orthorhombic SnLa3Te2 (Immm, No. 71) / r2SCAN / plasma energy: 3.2 eV / root mean square Fermi speed: 0.60 ×10⁶ m/s / states of both spins at Fermi level: 0.37 per eV per atom / electron phonon coupling lambda: 0.20 / transport electron phonon coupling: 0.24 / phonon energy below which half of the transport coupling lies: 14 meV
orthorhombic Sc4Sb3Se (Cmmm, No. 65) / r2SCAN / plasma energy: 3.5 eV / root mean square Fermi speed: 0.62 ×10⁶ m/s / coupling weighted logarithmic mean phonon energy: 19 meV / coupling weighted root mean square phonon energy: 21 meV / lambda times mean square phonon energy: 85 meV² / phonon energy below which half of lambda lies: 22 meV
orthorhombic Al5CuIrBa (Imm2, No. 44) / r2SCAN / plasma energy: 4.3 eV / root mean square Fermi speed: 0.74 ×10⁶ m/s / states of both spins at Fermi level: 0.25 per eV per atom / electron phonon coupling lambda: 0.31 / transport electron phonon coupling: 0.30 / phonon energy below which half of the transport coupling lies: 18 meV
rhombohedral Ga2Sc2Te (R-3m, No. 166) / PBEsol + SOC / plasma energy: 2.7 eV / root mean square Fermi speed: 0.54 ×10⁶ m/s / coupling weighted logarithmic mean phonon energy: 18 meV / coupling weighted root mean square phonon energy: 21 meV / lambda times mean square phonon energy: 63 meV² / phonon energy below which half of lambda lies: 22 meV
YScAu4 (P4/mmm) / r2SCAN / plasma energy (a): 4.6 eV / plasma energy (c): 4.2 eV
β′-ZnCu / r2SCAN / plasma energy: 9.9 eV / root mean square Fermi speed: 1.40 ×10⁶ m/s / coupling weighted logarithmic mean phonon energy: 13 meV / coupling weighted root mean square phonon energy: 16 meV / lambda times mean square phonon energy: 78 meV² / phonon energy below which half of lambda lies: 13 meV
orthorhombic Zn11Y3 (Immm, No. 71) / r2SCAN / plasma energy (a): 5.2 eV / plasma energy (b): 3.6 eV / plasma energy (c): 3.7 eV
Ba2IrO3 (Immm) / r2SCAN / plasma energy: 3.0 eV / root mean square Fermi speed: 0.48 ×10⁶ m/s / coupling weighted logarithmic mean phonon energy: 22 meV / coupling weighted root mean square phonon energy: 39 meV / lambda times mean square phonon energy: 120 meV² / phonon energy below which half of lambda lies: 17 meV
hexagonal Ru3Ta (P-6m2, No. 187) / PBEsol + SOC / plasma energy (a): 6.8 eV / plasma energy (c): 4.2 eV
cubic Sn2Ir (Fm-3m, No. 225) / PBEsol + SOC / plasma energy: 5.4 eV / root mean square Fermi speed: 0.71 ×10⁶ m/s / states of both spins at Fermi level: 0.47 per eV per atom / electron phonon coupling lambda: 0.47 / transport electron phonon coupling: 0.46 / phonon energy below which half of the transport coupling lies: 13 meV
trigonal In3Pt2 (P-3m1, No. 164) / PBEsol + SOC / plasma energy: 5.0 eV / root mean square Fermi speed: 0.97 ×10⁶ m/s / coupling weighted logarithmic mean phonon energy: 9.8 meV / coupling weighted root mean square phonon energy: 12 meV / lambda times mean square phonon energy: 30 meV² / phonon energy below which half of lambda lies: 9.4 meV
hexagonal ScTe (P6_3/mmc, No. 194) / PBEsol + SOC / plasma energy (a): 2.5 eV / plasma energy (c): 1.7 eV